We ran r²SCAN+rVV10 on a single In adatom on monolayer MoS2 (remark: may depend on the cell and k-mesh) and found that its shortest adatom–S bond length at the global-minimum site is 2.86 Å, its elevation above the unadsorbed surface's outermost atom at the energetically lowest site is 2.18 Å, its atoms-in-molecules (AIM) charge at the lowest-energy site is 0.72 e and its adatom local spin magnetic moment, magnitude, by Hirshfeld analysis at the energetically most favourable site is 0.02 μ_B.